Simulation summary

Compound	System	Functional	Remark	Result
reaction Cu(P(CH3)3)(acac)(g) + [AlCl3]2(g) + 2 H2(g) → CuAl(s) + Al(acac)Cl2(g) + P(CH3)3(g) + 4 HCl(g)	acac: acetylacetonate	CCSD(T) with measured sublimation enthalpies and rev-vdW-DF2's formation energy of the solid	-	heat of reaction at 298 K (ΔH) 2.70 eV
InAlP₂ (P-4m2) with 6.25% Ge substitution for P (1.4×10²¹ cm⁻³)	long-range-ordered alloy, regularly spaced neutral dopants, constrained to the pristine r2SCAN cell, no SO coupling	HSE06 on r²SCAN geometries	not checked against measurements; its carriers are neither clearly free nor bound	height of the conduction valley at 0.21 of the Γ-to-Z distance above the conduction band minimum in the pristine host 0.136 eV; doped-minus-undoped energy of the conduction valley at 0.21 of the way from Γ to Z relative to the conduction band edge 0.012 eV; energy of the R conduction valley above the CBM, undoped host 0.327 eV; variation with doping of Ec,R − E_CBM 0.010 eV
gaseous Ti(C12H14NO)2(NMe2)2 (C12H14NO has SMILES CC([O-])=CC(C)=Nc1ccc(C)cc1)	from the crystal with space group P21/c, Z = 4 per primitive cell, hypothetical packing taken from the Hf analogue	r²SCAN on an unrelaxed geometry taken from a crystal	-	S = 1 − S = 0 energy difference 148 kJ mol⁻¹
rutile cell of 16 TiO₂ formula units with substitution of 1 Y for Ti and 1 Cl for O	energetically most favorable arrangement found, stress-free monoclinic cell (Cm), referred to ideal rutile axes with a ≤ b	PBEsol on r²SCAN+rVV10 geometries	this method missed its lab check; the rutile cell can't hold a distortion that may lower it	ε∞ along a 6.48; clamped-ion permittivity along the b axis 6.48; optical permittivity ε∞ along c 7.79
gas-phase dissociative electron attachment e⁻ + TiH(iPr)3 → Ti(iPr)3 + H⁻	-	ωB97M-V//ωB97X-D3(BJ)	not checked against measurements	0 K thermochemical limit for the reaction 2.02 eV
SiOₓ (amorphous, x = 1.5, cell formula Si₄₄O₆₆)	reaction Si-O + HCl → Si-Cl + H-O of one molecule with one Si-O bond, for cleavage of one representative 1.63 Å bond between the attacked Si, bound to 3 O and 1 Si, and the leaving O, bridging 2 Si at 146°	transition-state theory on r²SCAN+rVV10	not checked against measurements; the glass is a bond-switching model; rough, as the saddle's unstable mode wasn't resolved; the attacked bond doesn't fully break; no tunnelling or back reaction	log₁₀(k0/s⁻¹) at 900 °C, with the zero-point term absorbed into the prefactor k0 12.3
breaking of the Ge-O bond in a cluster model of SiGe oxide, Ge(OH)₃-OSiH₃, on reaction with HF in the aqueous phase	explicit solvation by 4 further H2O, 1 mol dm⁻³ etchant, by an associative mechanism	ωB97M-V/SMD//B3LYP-D4	this method missed its lab check	Gibbs free energy of activation ΔG‡ at 25 °C for the greatest climb from the reactants or any previously reached minimum 38.9 kJ mol⁻¹; log10(k_Eyring/s⁻¹) per bond at 25 °C with 1 mol/L etchant 6.0; dilute-limit log k at 25 °C (k = second-order Eyring rate constant per bond in M⁻¹ s⁻¹) 6.0
clean In₀.₅Ga₀.₅As(110) slab	O atom (bonded to H and O) of intact adsorbed H2O2, coverage 0.69 × 10¹⁴ cm⁻²	HSE06 ΔSCF on r²SCAN+rVV10 geometries	its lab check passed, but had no case like this; the alloy is an ordered stand-in; at best metastable, as a reacted form is lower; less sure, as electrons probably drifted into a level that the hole pulls down	O 1s binding energy (referenced to the vacuum level of the adsorbate-free surface, calibrated to one measured line) 538.06 eV
lone Mn adatom on stepped Ag(111) at the B step (triangular microfacet)	-	PBEsol	the same calculation in r2SCAN+rVV10 missed its lab check on metal adatoms	adatom binding energy at the foot of the step, relative to the free atom (negative if bound) -3.074 eV
bare AlN(10-10)	Si atom (in Cl4Si2; bonded to 2 Cl and Si, and to N of the surface; one of 2 alike) of reacted Si2Cl6 (split into Cl4Si2 (on Al and N) and 2 × Cl (on Al)), coverage 1.08 per nm²	r²SCAN on r²SCAN+rVV10 geometries	other products may be lower	Si Bader charge (ground state) 2.18 e; Bader charge of Si with the core hole (hole charge included) 1.45 e; number of electrons gained by the adsorbate on core-hole formation from Bader analysis, which overestimates the charge transfer 0.46
O vacancy near the interface between amorphous Al₂O₃ and monolayer WSe₂, Al₂O₃ on top	2.1 Å deep in the a-Al₂O₃ layer measured from interface 2, bonded to 3 Al	HISS	one site in one model; not converged with the cell's size; a lower structure may be missing; the same calculation in HSE06 missed its lab check	effective correlation energy U (negative for negative-U behavior), charge state +1 -1.02 eV
SiBrCl₂* → SiCl₂* + Br* on the Mo/Si-terminated (110) surface of tetragonal MoSi₂	-	harmonic transition-state theory on optB88-vdW//rev-vdW-DF2	the same calculation in rev-vdW-DF2 missed its lab check on barriers	log10 of the forward rate constant in s⁻¹ at 200 °C 12.8; log10 of the forward rate constant in s⁻¹ at 300 °C 12.8; log10 of the forward rate constant in s⁻¹ at 400 °C 12.8; log10 kb (s⁻¹ per site, unit coverages) at 300 °C 11.4